DFT results

We ran OFR2 on LaZnGa (P63/mmc) (remark: doubtful: it includes the strain energy of another functional's geometry) and found that its ΔEf is -0.58 eV atom⁻¹.